amorphous indium gallium oxide with an atomic In:Ga ratio of 1:5, Ga atom (bonded to 5 O; to 6 O without the defect; 2.36 Å from the defect) at an O vacancy with two H 4.2 and 7.2 Å away (charge +2; as one H on metal and a hydroxyl; the missing O was bonded to 3 Ga; the metals nearest to the vacant site are Ga at 1.9 Å, Ga at 2.2 Å, Ga at 2.3 Å, Ga at 3.0 Å and Ga at 3.0 Å); r2SCAN meta-GGA (remark: such values missed their lab check; a learned potential made the glass); ⁷¹Ga NMR quadrupolar coupling parameter C_Q: -16.7 MHz; EFG asymmetry parameter η: 0.41
amorphous-phase Ga2O3, Ga atom (bonded to 5 O; 3.99 Å from the defect) at an O vacancy (charge 0; the missing O was bonded to 3 Ga; nearest metals Ga at 1.6 Å, Ga at 1.8 Å, Ga at 2.1 Å, Ga at 3.1 Å and Ga at 3.3 Å); HSE06 on r2SCAN geometries (remark: such values missed their lab check; a learned potential made the glass); ⁷¹Ga NMR quadrupolar coupling parameter C_Q: 30.0 MHz
amorphous gallium zinc oxide with an atomic Ga:Zn ratio of 1:1, Ga atom (bonded to 4 O; 3.54 Å from the defect) at an O vacancy holding one H (charge -1; as H on metal; the missing O was bonded to 2 Ga and 1 Zn; nearest metals Ga at 1.9 Å, Zn at 2.1 Å, Ga at 2.6 Å, Zn at 3.0 Å and Zn at 3.1 Å); HSE06 on r2SCAN geometries (remark: such values missed their lab check; a learned potential made the glass; metals trap two of the electrons; the sign means little, as η is near 1); ⁷¹Ga NMR quadrupolar coupling parameter C_Q: -13.0 MHz
amorphous Ga-Zn oxide (Ga:Zn = 2:1), Ga atom (bonded to 5 O; 3.87 Å from the defect) at an O vacancy with one H 3.0 Å away (charge -1; as H on metal; the missing O was bonded to 2 Ga and 2 Zn; the metals nearest to the vacant site are Ga at 1.1 Å, Ga at 1.7 Å, Zn at 2.5 Å, Ga at 3.2 Å and Zn at 3.4 Å); r2SCAN meta-GGA (remark: such values missed their lab check; a learned potential made the glass; metals trap two of the electrons; includes a lasting rearrangement of the glass; the sign means little, as η is near 1); ⁷¹Ga NMR quadrupolar coupling parameter C_Q: 4.7 MHz; EFG asymmetry parameter η: 0.98
a-InGaZnO (In:Ga:Zn = 1:4:1), Ga atom (bonded to 4 O; 2.28 Å from the defect) at an O vacancy (charge +2; the missing O was bonded to 3 Ga; nearest metals Ga at 1.7 Å, Ga at 2.3 Å, Ga at 2.3 Å, Ga at 3.4 Å and Ga at 3.6 Å); LAK on r2SCAN geometries (remark: such values missed their lab check; a learned potential made the glass); ⁷¹Ga NMR quadrupolar coupling parameter C_Q: 28.3 MHz
amorphous gallium zinc oxide with an atomic Ga:Zn ratio of 5:1, Ga atom (bonded to 4 O; 3.91 Å from the defect) at interstitial H (charge +1; as a hydroxyl; nearest metals Ga at 2.3 Å, Ga at 2.4 Å, Ga at 2.6 Å, Zn at 2.6 Å and Ga at 3.1 Å); LAK on r2SCAN geometries (remark: such values missed their lab check; a learned potential made the glass); ⁷¹Ga NMR quadrupolar coupling parameter C_Q: -18.2 MHz
amorphous In-Ga oxide (In:Ga = 1:2), Ga atom (with a share of the trapped electrons; neighbours O at 1.86, 2.02 and 2.02 Å; nearest metal In at 2.64 Å; 4.79 Å from the defect) at interstitial H (charge -1; as a hydroxyl; nearest metals Ga at 2.4 Å, Ga at 2.5 Å, Ga at 2.8 Å, In at 2.9 Å and In at 3.2 Å); LAK on r2SCAN geometries (remark: such values missed their lab check; a learned potential made the glass; metals trap two of the electrons, and in HSE06 such forms are almost never as stable as charge +1; includes a lasting rearrangement of the glass); ⁷¹Ga NMR quadrupolar coupling parameter C_Q: -39.0 MHz; EFG asymmetry parameter η: 0.08
a-InGaZnO (In:Ga:Zn = 2:3:1), Ga atom (bonded to 5 O; 3.75 Å from the defect) at an O vacancy (charge +2; the missing O was bonded to 1 In and 2 Ga; nearest metals In at 2.0 Å, Ga at 2.3 Å, Ga at 2.5 Å, Ga at 3.5 Å and Ga at 3.7 Å); LAK on r2SCAN geometries (remark: such values missed their lab check; a learned potential made the glass; includes a lasting rearrangement of the glass); ⁷¹Ga NMR quadrupolar coupling parameter C_Q: 29.4 MHz
a-InGaZnO (In:Ga:Zn = 1:2:1), Ga atom (neighbours O at 1.87, 1.88, 2.12 and 2.16 Å; H at 1.59 Å; nearest metal Zn at 3.00 Å; 1.59 Å from the defect) at an O vacancy holding one H (charge +1; as H on metal; the missing O was bonded to 1 In and 2 Ga; nearest metals Ga at 1.8 Å, In at 2.3 Å, Zn at 2.8 Å, Zn at 2.8 Å and Zn at 3.1 Å); r2SCAN meta-GGA (remark: such values missed their lab check; a learned potential made the glass); ⁷¹Ga NMR quadrupolar coupling parameter C_Q: 30.0 MHz; EFG asymmetry parameter η: 0.50